Relaxed structures from a DFT study of Ga on Ti's site in TiO2 (P42/mnm)

They can include metastable forms and reference structures, such as a clean host or a free molecule. Learned potentials proposed many of the starting structures, and made any amorphous part.

A periodic cell (GaO96Ti47, charge -1), relaxed in HSE06:
144
Lattice="0 9.1924 8.8595 9.1924 0 -8.8595 0 9.1924 -8.8595" pbc="T T T"
O 7.784 7.786 -14.765
Ti 9.142 9.136 -14.731
O 8.301 10.078 -13.285
O 7.788 7.787 -11.805
Ti 4.559 9.142 -11.816
O 6.003 10.598 -11.809
O 7.788 12.384 -11.813
Ti 9.174 13.761 -11.811
Ti 6.948 6.934 -10.356
O 8.302 5.492 -10.335
O 5.487 8.296 -10.336
O 3.702 10.08 -10.338
O 8.296 10.085 -10.332
Ti 6.85 11.436 -10.343
O 5.487 12.895 -10.337
O 8.3 14.679 -10.339
O 7.79 3.184 -8.859
Ti 4.609 4.607 -8.857
O 6.003 6.003 -8.853
O 3.187 7.79 -8.859
O 7.789 7.786 -8.861
Ti 4.556 9.139 -8.86
O 5.999 10.595 -8.861
O 7.787 12.386 -8.858
Ti 9.127 13.732 -8.859
Ti 4.614 13.791 -8.856
O 5.999 15.191 -8.856
O 8.289 0.909 -7.36
Ti 6.998 2.259 -7.386
O 5.481 3.71 -7.377
O 3.705 5.48 -7.378
O 8.3 5.49 -7.383
Ti 2.207 6.938 -7.392
Ti 6.872 6.869 -7.399
O 0.905 8.283 -7.359
O 5.486 8.295 -7.384
O 3.7 10.077 -7.38
O 8.293 10.083 -7.389
Ti 2.243 11.438 -7.382
Ti 6.891 11.44 -7.371
O 5.482 12.891 -7.384
O 8.299 14.677 -7.38
Ti 6.857 16.087 -7.409
Ti 4.575 4.578 -5.974
O 5.994 1.404 -5.899
O 3.188 3.19 -5.902
O 7.785 3.196 -5.898
O 1.402 5.995 -5.899
O 6.001 6.002 -5.904
O 3.197 7.785 -5.897
O 7.788 7.786 -5.908
Ti 9.169 9.144 -5.889
Ti 4.583 9.187 -5.907
O 1.408 10.599 -5.904
O 6.001 10.594 -5.911
O 3.194 12.385 -5.902
O 7.786 12.38 -5.91
Ti 4.548 13.72 -5.91
O 6 15.194 -5.904
Ti 6.851 16.038 -4.452
O 3.705 0.894 -4.429
Ti 2.311 2.319 -4.406
Ti 6.85 2.36 -4.426
O 0.896 3.706 -4.427
O 5.492 3.699 -4.424
O 3.698 5.495 -4.422
O 8.298 5.489 -4.429
Ti 2.358 6.884 -4.429
Ti 6.884 6.874 -4.432
O 0.888 8.301 -4.427
O 5.49 8.3 -4.429
O 3.703 10.085 -4.433
O 8.305 10.083 -4.433
Ti 2.283 11.465 -4.414
Ti 6.886 11.56 -4.435
O 0.891 12.893 -4.431
O 5.495 12.892 -4.438
O 3.697 14.683 -4.437
O 8.296 14.679 -4.433
Ti 2.341 16.033 -4.434
O 5.485 17.489 -4.431
O 3.192 3.193 -2.957
Ti 0.044 4.618 -2.951
O 5.998 5.998 -2.961
O 3.186 7.786 -2.951
O 7.783 7.784 -2.954
Ti 0.003 9.22 -2.97
Ti 4.66 9.236 -2.954
O 1.404 10.597 -2.956
O 5.995 10.598 -2.961
O 3.19 12.381 -2.955
O 7.787 12.388 -2.962
O 1.405 15.186 -2.962
O 6.002 15.195 -2.959
O 3.195 16.979 -2.963
Ti 4.613 4.637 -2.944
O 1.402 6.001 -2.949
Ti 4.604 13.801 -2.882
O 0.893 3.707 -1.48
O 3.708 5.494 -1.478
Ti 2.315 6.937 -1.485
Ti 6.953 6.952 -1.48
O 0.9 8.302 -1.47
O 5.491 8.307 -1.479
O 3.706 10.09 -1.474
O 8.288 10.103 -1.501
Ti 2.338 11.533 -1.454
Ti 6.991 11.457 -1.469
O 0.891 12.894 -1.477
O 5.488 12.906 -1.482
O 3.71 14.675 -1.483
Ti 2.183 16.114 -1.474
O 0.902 17.475 -1.501
Ti 2.333 2.311 -1.441
Ga 0.001 0.001 -0.001
O 1.418 1.417 0
O 3.192 3.191 -0.004
Ti 0.052 4.651 -0.001
O 1.403 5.997 -0.002
O 3.192 7.786 0.001
O 7.774 7.776 0
Ti 0.021 9.199 0.001
Ti 4.626 9.249 -0.003
O 1.402 10.597 0.002
O 6.004 10.594 0
O 3.188 12.382 -0.006
O 1.401 15.201 0.001
O 0.89 3.703 1.48
O 3.703 5.489 1.476
Ti 2.344 6.927 1.484
O 0.896 8.299 1.472
O 5.489 8.302 1.479
O 3.704 10.087 1.476
Ti 2.25 11.466 1.506
O 0.889 12.893 1.476
O 3.187 7.784 2.949
O 1.406 10.599 2.948
Ti 0.004 13.818 2.949
Ti 0.021 4.613 2.953
O 1.403 5.998 2.951
Ti 4.629 9.241 2.957
O 0.887 8.302 4.426
Ti 0.034 9.239 5.872
O 1.407 10.597 5.901

A periodic cell (GaO96Ti47, charge +1, net moment 2 μB), relaxed in HSE06:
144
Lattice="0 9.1924 8.8595 9.1924 0 -8.8595 0 9.1924 -8.8595" pbc="T T T"
O 7.835 7.838 -14.835
Ti 9.187 9.19 -14.558
O 8.307 5.508 -13.3
O 5.506 8.309 -13.295
O 8.293 10.091 -13.247
O 7.793 7.793 -11.802
Ti 4.627 9.169 -11.81
O 5.999 10.603 -11.808
O 7.781 12.385 -11.817
Ti 9.18 9.182 -11.682
O 8.294 5.49 -10.334
Ti 6.953 6.933 -10.301
O 5.486 8.297 -10.339
O 3.698 10.079 -10.34
O 8.296 10.09 -10.315
Ti 6.839 11.461 -10.34
O 5.487 12.899 -10.333
O 8.307 14.688 -10.338
O 7.788 3.182 -8.856
Ti 9.143 4.605 -8.854
O 5.997 6.002 -8.862
O 3.179 7.792 -8.855
O 7.786 7.79 -8.861
Ti 4.553 9.194 -8.863
O 5.996 10.6 -8.863
O 7.782 12.387 -8.858
Ti 9.134 13.76 -8.862
O 7.803 16.997 -8.855
O 1.39 10.588 -8.843
Ti 4.655 13.848 -8.83
O 8.28 0.914 -7.386
Ti 6.768 2.419 -7.399
O 5.475 3.719 -7.383
O 3.717 5.477 -7.383
O 8.291 5.481 -7.386
Ti 2.414 6.768 -7.398
Ti 6.806 6.871 -7.371
O 0.911 8.283 -7.386
O 5.48 8.29 -7.385
O 3.702 10.086 -7.386
O 8.296 10.086 -7.382
Ti 2.238 11.471 -7.411
Ti 6.893 11.499 -7.373
O 5.485 12.9 -7.385
O 8.298 14.68 -7.388
Ti 6.882 16.105 -7.359
O 1.356 10.55 -5.963
O 6.009 1.402 -5.923
O 3.198 3.201 -5.913
O 7.787 3.18 -5.914
O 1.4 6.011 -5.923
O 5.99 5.994 -5.907
O 3.178 7.79 -5.914
O 7.783 7.785 -5.914
Ti 9.113 9.113 -5.884
Ti 4.617 9.239 -5.905
O 5.996 10.599 -5.917
O 3.181 12.377 -5.906
O 7.78 12.383 -5.913
Ti 4.518 13.712 -5.904
O 6.024 15.219 -5.906
Ti 4.557 4.56 -5.848
O 3.708 0.899 -4.435
Ti 6.942 2.37 -4.423
O 0.895 3.713 -4.432
O 5.487 3.703 -4.431
O 3.701 5.489 -4.43
O 8.295 5.486 -4.435
Ti 6.891 6.826 -4.392
Ti 2.366 6.942 -4.423
O 0.897 8.294 -4.389
O 5.482 8.3 -4.432
O 3.687 10.083 -4.442
O 8.298 10.082 -4.442
Ti 2.308 11.467 -4.374
Ti 6.909 11.564 -4.43
O 0.889 12.882 -4.438
O 5.487 12.896 -4.445
O 3.703 14.681 -4.443
Ti 6.863 16.031 -4.412
Ti 2.371 16.105 -4.431
Ti 0.034 4.565 -2.957
O 5.999 5.996 -2.954
O 3.192 7.782 -2.957
O 7.785 7.782 -2.962
Ti 4.657 9.177 -2.957
O 1.403 10.593 -2.952
O 5.991 10.603 -2.965
O 3.185 12.374 -2.978
O 7.781 12.394 -2.97
O 1.41 15.183 -2.965
O 6.003 15.193 -2.983
O 3.2 16.975 -2.97
O 3.195 3.194 -2.946
Ti 4.593 4.596 -2.906
O 1.409 6 -2.948
Ti 0.058 13.784 -2.945
Ti 4.613 13.808 -2.946
Ti 2.338 2.34 -1.452
O 0.886 3.698 -1.485
O 3.705 5.489 -1.474
Ti 2.266 6.839 -1.481
Ti 6.966 6.951 -1.464
O 0.895 8.298 -1.455
O 5.496 8.307 -1.482
O 3.699 10.088 -1.474
O 8.282 10.101 -1.533
Ti 6.938 11.388 -1.474
O 0.892 12.895 -1.478
O 5.48 12.907 -1.492
O 3.713 14.674 -1.494
Ti 2.194 16.135 -1.473
O 0.908 17.476 -1.532
Ti 2.328 11.475 -1.446
Ti 4.582 13.776 -0.092
O 3.178 3.182 -0.009
O 1.405 5.998 -0.004
O 6.004 6.007 -0.007
O 3.193 7.785 0.001
Ti 4.536 9.169 0.007
O 1.403 10.598 0
O 6.012 10.598 0.005
O 3.195 12.391 -0.011
O 1.404 15.206 0.005
Ti 0.011 9.204 0.073
O 0.89 3.705 1.476
O 3.705 5.488 1.475
Ti 2.309 6.895 1.485
O 0.892 8.298 1.477
O 5.486 8.3 1.472
O 3.706 10.088 1.473
Ti 2.249 11.5 1.512
O 0.896 12.897 1.474
Ti 0.039 4.63 2.948
O 1.405 5.998 2.943
O 3.189 7.781 2.947
Ti 4.645 9.246 2.946
O 1.415 10.61 2.951
Ti 0.033 13.851 2.956
O 0.888 8.299 4.417
Ti 2.295 11.435 4.438
Ti 0.031 9.227 5.85
O 1.403 10.594 5.888
Ga 0.003 9.198 8.774

A periodic cell (GaO96Ti47, net moment 1 μB), relaxed in HSE06:
144
Lattice="0 9.1924 8.8595 9.1924 0 -8.8595 0 9.1924 -8.8595" pbc="T T T"
O 7.825 7.796 -14.79
Ti 9.067 9.276 -14.66
O 8.304 5.49 -13.295
O 5.502 8.306 -13.288
O 8.278 10.104 -13.255
O 7.795 7.789 -11.803
Ti 4.637 9.16 -11.824
O 5.996 10.605 -11.799
O 7.778 12.388 -11.805
Ti 6.851 11.493 -10.357
O 8.3 5.486 -10.332
Ti 6.951 6.944 -10.32
O 5.493 8.295 -10.335
O 3.705 10.08 -10.33
O 8.304 10.087 -10.326
O 5.49 12.899 -10.324
O 8.308 14.684 -10.33
O 7.791 3.188 -8.86
Ti 9.132 4.589 -8.873
O 6.011 5.993 -8.855
O 7.79 7.787 -8.86
Ti 4.593 9.23 -8.863
O 6.002 10.593 -8.856
Ti 4.68 13.792 -8.854
Ti 9.152 13.799 -8.868
O 6.004 15.195 -8.856
O 7.797 16.977 -8.852
O 3.187 7.789 -8.846
O 1.413 10.593 -8.845
O 7.792 12.386 -8.85
O 8.29 0.909 -7.356
Ti 6.946 2.263 -7.402
O 5.499 3.693 -7.377
O 3.731 5.465 -7.381
O 8.301 5.485 -7.383
Ti 2.442 6.775 -7.41
Ti 6.843 6.869 -7.372
O 0.918 8.276 -7.382
O 5.49 8.288 -7.379
O 3.713 10.082 -7.38
O 8.302 10.085 -7.382
Ti 2.234 11.474 -7.395
Ti 6.944 11.49 -7.382
O 5.49 12.896 -7.382
O 8.304 14.674 -7.381
Ti 6.862 16.123 -7.366
O 5.997 1.408 -5.898
O 3.204 3.189 -5.907
O 7.784 3.196 -5.893
Ti 4.58 4.518 -5.898
O 1.403 6.006 -5.918
O 6.006 5.992 -5.905
O 3.182 7.787 -5.915
O 7.791 7.783 -5.91
Ti 9.137 9.107 -5.885
Ti 4.629 9.222 -5.918
O 1.399 10.561 -5.922
O 6.002 10.593 -5.913
O 3.188 12.383 -5.901
O 7.789 12.38 -5.913
Ti 4.534 13.718 -5.905
O 6.012 15.209 -5.902
Ti 2.244 6.984 -4.466
O 5.489 12.893 -4.45
O 3.707 0.892 -4.425
Ti 6.899 2.409 -4.417
O 0.898 3.703 -4.429
O 5.487 3.707 -4.421
O 3.704 5.481 -4.433
O 8.303 5.488 -4.425
Ti 6.875 6.82 -4.395
O 0.88 8.31 -4.424
O 5.486 8.291 -4.429
O 3.699 10.08 -4.436
O 8.303 10.074 -4.437
Ti 2.313 11.432 -4.397
Ti 6.836 11.566 -4.432
O 0.893 12.888 -4.43
O 3.7 14.687 -4.434
Ti 6.883 16.01 -4.424
Ti 0.008 4.525 -2.961
Ti 4.516 4.654 -2.962
O 1.402 6.004 -2.952
O 6 5.997 -2.952
O 3.187 7.789 -2.96
O 7.787 7.782 -2.952
Ti 4.595 9.117 -2.958
Ti 9.169 9.245 -2.993
O 1.405 10.592 -2.956
O 5.992 10.602 -2.967
O 3.19 12.376 -2.963
O 7.783 12.391 -2.97
Ti 0.084 13.807 -2.965
O 6.006 15.192 -2.969
O 3.197 16.98 -2.958
O 3.194 3.192 -2.945
Ti 0.003 9.197 -2.858
Ti 4.543 13.873 -2.911
O 1.407 15.187 -2.95
O 0.888 3.697 -1.479
O 3.698 5.493 -1.474
Ti 2.251 6.824 -1.495
Ti 6.959 6.943 -1.457
O 0.896 8.298 -1.467
O 5.491 8.3 -1.478
O 3.702 10.081 -1.473
O 8.273 10.107 -1.523
Ti 6.88 11.396 -1.494
Ti 2.335 11.529 -1.452
O 0.901 12.895 -1.473
O 5.493 12.895 -1.492
O 3.726 14.667 -1.473
Ti 2.187 16.189 -1.466
O 0.898 17.49 -1.498
Ti 2.346 2.315 -1.44
O 3.187 3.185 -0.001
O 1.408 5.999 -0.003
O 3.195 7.786 0.004
Ti 4.524 9.18 -0.009
Ga 9.149 9.246 -0.033
O 1.408 10.597 0.003
O 6.009 10.598 -0.002
O 3.203 12.378 -0.004
Ti 4.683 13.725 -0.038
O 1.405 15.203 0.014
Ti 0.033 9.201 0.053
O 0.891 3.698 1.484
O 3.704 5.487 1.478
Ti 2.342 6.866 1.468
O 0.894 8.298 1.475
O 5.495 8.303 1.482
O 3.706 10.083 1.477
Ti 2.249 11.489 1.505
O 0.903 12.894 1.48
Ti 0.039 4.626 2.945
Ti 4.654 9.262 2.947
Ti 0.018 13.82 2.94
O 1.406 5.999 2.953
O 3.189 7.782 2.954
O 1.416 10.602 2.955
Ti 2.347 6.942 4.41
O 0.893 8.297 4.427
Ti 2.287 11.433 4.451
O 1.405 10.593 5.898

A periodic cell (GaO96Ti47, charge -1), relaxed in HSE06:
144
Lattice="0 9.1924 8.8595 9.1924 0 -8.8595 0 9.1924 -8.8595" pbc="T T T"
O 7.785 7.784 -14.77
Ti 9.158 9.143 -14.732
O 8.301 10.076 -13.286
Ti 9.184 4.541 -11.819
O 7.788 7.788 -11.805
Ti 4.651 9.21 -11.815
Ti 9.168 9.208 -11.826
O 5.998 10.594 -11.809
O 7.783 12.38 -11.811
O 8.296 5.488 -10.334
Ti 6.952 6.928 -10.346
O 5.491 8.302 -10.337
O 3.704 10.083 -10.339
O 8.303 10.091 -10.335
Ti 6.93 11.513 -10.342
O 5.49 12.897 -10.335
O 8.304 14.681 -10.337
O 7.788 3.188 -8.86
Ti 4.651 4.64 -8.857
Ti 9.127 4.561 -8.861
O 6.003 6.004 -8.857
O 3.184 7.79 -8.86
O 7.785 7.788 -8.86
Ti 4.636 9.246 -8.867
O 5.997 10.593 -8.861
O 7.787 12.382 -8.86
Ti 4.637 13.788 -8.859
O 5.998 15.19 -8.858
O 8.283 0.904 -7.361
Ti 6.942 2.199 -7.386
O 5.479 3.709 -7.378
O 3.71 5.486 -7.379
O 8.296 5.486 -7.384
Ti 6.88 6.942 -7.385
Ti 2.265 6.989 -7.395
O 0.909 8.288 -7.359
O 5.491 8.3 -7.385
O 3.704 10.082 -7.38
O 8.302 10.09 -7.389
Ti 2.243 11.487 -7.395
Ti 6.964 11.484 -7.376
O 5.486 12.897 -7.384
O 8.302 14.68 -7.382
Ti 6.898 16.096 -7.399
Ti 4.572 4.578 -5.975
O 5.993 1.403 -5.9
O 3.188 3.19 -5.906
O 7.783 3.196 -5.898
Ti 9.165 4.611 -5.909
O 1.403 5.994 -5.9
O 5.999 6.003 -5.903
O 3.195 7.785 -5.898
O 7.787 7.788 -5.916
Ti 9.179 9.132 -5.892
Ti 4.598 9.247 -5.908
O 1.404 10.6 -5.905
O 5.999 10.592 -5.911
O 3.192 12.386 -5.906
O 7.784 12.376 -5.909
Ti 4.553 13.72 -5.909
O 6 15.193 -5.904
Ti 6.864 2.382 -4.429
O 0.89 3.702 -4.427
O 5.491 3.699 -4.424
O 3.695 5.493 -4.422
O 8.297 5.487 -4.43
Ti 6.831 6.835 -4.415
Ti 2.352 6.892 -4.428
O 0.887 8.299 -4.429
O 5.486 8.297 -4.426
O 3.701 10.084 -4.434
O 8.298 10.077 -4.433
Ti 2.255 11.455 -4.423
Ti 6.865 11.55 -4.436
O 0.891 12.894 -4.431
O 5.491 12.887 -4.441
O 3.699 14.684 -4.436
O 8.297 14.678 -4.434
Ti 6.839 16.021 -4.447
Ti 2.374 16.083 -4.436
O 5.487 17.49 -4.431
O 3.193 3.192 -2.956
O 6 5.999 -2.959
O 3.187 7.788 -2.953
Ti 4.612 9.165 -2.955
Ti 9.154 9.204 -2.985
O 1.405 10.596 -2.956
O 5.991 10.596 -2.96
O 3.189 12.381 -2.954
O 7.784 12.388 -2.965
Ti 0.07 13.826 -2.956
O 1.404 15.186 -2.96
O 6.002 15.193 -2.959
O 3.194 16.977 -2.964
Ti 4.536 4.577 -2.948
O 1.402 6.001 -2.949
O 7.785 7.783 -2.95
Ti 4.577 13.802 -2.884
O 0.884 3.7 -1.481
O 3.698 5.484 -1.479
Ti 2.241 6.855 -1.49
Ti 6.944 6.911 -1.473
O 0.893 8.295 -1.471
O 5.484 8.298 -1.48
O 3.701 10.084 -1.474
O 8.279 10.097 -1.503
Ti 6.9 11.394 -1.469
Ti 2.358 11.512 -1.468
O 0.896 12.899 -1.476
O 5.483 12.9 -1.482
O 3.714 14.677 -1.483
Ti 2.244 16.193 -1.475
O 0.907 17.482 -1.499
Ti 2.305 2.291 -1.445
Ga 0 0.002 -0.001
O 1.414 1.418 -0.001
O 3.188 3.187 -0.003
O 1.403 5.997 -0.001
O 3.193 7.786 0.001
O 7.774 7.774 0
Ti 4.53 9.13 -0.001
Ti 0.065 9.221 0
O 1.405 10.593 0
O 6.007 10.595 -0.001
O 3.185 12.376 -0.001
Ti 0.043 13.82 -0.004
O 1.399 15.197 0
O 0.884 3.699 1.478
O 3.696 5.484 1.476
Ti 2.289 6.838 1.483
O 0.892 8.295 1.472
O 5.485 8.298 1.479
O 3.702 10.082 1.477
Ti 2.296 11.514 1.492
O 0.896 12.896 1.474
O 1.402 5.998 2.947
Ti 4.605 9.214 2.945
O 3.189 7.784 2.951
O 1.408 10.599 2.952
Ti 0.039 13.853 2.956
O 0.886 8.3 4.425
O 3.701 10.084 4.429
Ti 2.272 11.437 4.438
O 1.404 10.596 5.901
